DFT results

SevenNet-0 (machine-learned potential) run on Ca2NF (P-3m1) finished: elastic constant C11 = 140.1 GPa, elastic constant C12 = 55.19 GPa, elastic constant C13 = 15.40 GPa, elastic constant C33 = 157.8 GPa, elastic constant C44 = 1.99 GPa
GGA-PBEsol run on trigonal CoZnOS (P3m1, no. 156), +1.2% biaxial strain in the (0001) plane finished: DOS near EF (about ±0.2 eV) = 0.677 states/eV per atom, Fermi-surface average of vF = 1.296 10⁵ m/s, spin polarization near the Fermi level = -89.58 %, maximum local spin moment = 2.434 μ_B, energy relative to the unstrained structure = 1.918 meV per atom, mean in-plane stress σ∥ (positive = tensile) = 1.768 GPa
PET-MAD-S 1.6 (machine-learned potential) run on rhombohedral ordered GaP0.5Sb0.5 (R3m, no. 160) finished: cell volume per atom = 24 Å³ per atom
GGA-PBE run on ZrPdSi2 (P4/mmm), on the lattice of ZrNiSi2 finished: calculated energy band gap = 0.0 eV